Simulation summary

[r2SCAN+rVV10 with HSE06 band edges] Xe(100)/Ca3BiN(100): valence offset (film less substrate) = -6.24 eV, conduction offset (film less substrate) = 0.0211 eV
[r2SCAN+rVV10 with HSE06 band edges] InAs(110)/Si(110), coincidence cell 2: valence offset (film less substrate) = -0.328 eV, conduction offset (film less substrate) = -1.15 eV [lab value: the interface of Si with InAs: valence band offset 0.15 eV (Si's edge is the higher)]
[r2SCAN+rVV10 with HSE06 band edges] NiB(111)/SnO2(100) interface, coincidence cell 2 (remark: this method failed a lab check: a barrier's change between two metals on one substrate): electron barrier = -0.120 eV, hole barrier = 2.97 eV
[r2SCAN+rVV10 with HSE06 band edges] Ti(10-10)/BaNiO3(10-10) interface (remark: this method failed a lab check: a barrier's change between two metals on one substrate): electron barrier = 0.331 eV, hole barrier = 2.87 eV